[DFT-PBEsol] tetragonal W5Si3: density of states within about 0.4 eV of the Fermi energy = 0.557 states/eV per atom
[DFT-r2SCAN] ZrWMnOs (space group I-4m2): density of states within about 0.4 eV of the Fermi energy = 0.743 states/eV per atom, maximum local spin moment = 2.588 Bohr magnetons
[MS2] rhombohedral Ge3Bi2Te6 (space group R3m), (0001) biaxial strain, ε = +1%: density of states within about 0.4 eV of the Fermi energy = 0.223 states/eV per atom
[PBE+D3(BJ)] NbReSn2S8 (space group Pmm2): density of states within about 0.4 eV of the Fermi energy = 0.345 states/eV per atom
[DFT-PBE] orthorhombic Ba4BiAs (space group Cmcm): density of states within about 0.4 eV of the Fermi energy = 0.611 states/eV per atom
[revPBE] hexagonal La2Pd4Ga3Al3 (space group P6/mmm): density of states within about 0.4 eV of the Fermi energy = 0.435 states/eV per atom
[r²SCAN+rVV10] hexagonal AlNbC2 (space group P-6): density of states within about 0.4 eV of the Fermi energy = 0.431 states/eV per atom
[SCAN] orthorhombic Ni4SiGe3 (space group Pmn2_1), +1.5% [001] uniaxial strain: density of states within about 0.4 eV of the Fermi energy = 0.307 states/eV per atom
[DFT-PBEsol] orthorhombic Co3Ni2Si10 (space group Immm), (001) biaxial strain, ε = +3%: density of states within about 0.4 eV of the Fermi energy = 0.231 states/eV per atom, ⟨σ_∥⟩ (tension positive) = 8.098 GPa
[DFT (LDA)] orthorhombic HfWO4 (space group Pmn2_1), (001) biaxial strain, ε = +1.2%: density of states within about 0.4 eV of the Fermi energy = 0.387 states/eV per atom
[GFN1-xTB (tight binding)] W2MoReS8 (space group P3m1), -2.4% biaxial strain in the (0001) plane, other dimensions held (remark: doubtful: it relaxed to a cell whose proportions differ from the given one's by over 8%): density of states within about 0.4 eV of the Fermi energy = 0.246 states/eV per atom, E_strain = 14.18 meV per atom, ⟨σ_∥⟩ (tension positive) = -5.461 GPa
[DFT-PBEsol] YNi4B (space group P6/mmm), +2.4% biaxial strain in the (10-10) plane: density of states within about 0.4 eV of the Fermi energy = 0.617 states/eV per atom, E_strain = 13.15 meV per atom, ⟨σ_∥⟩ (tension positive) = 7.351 GPa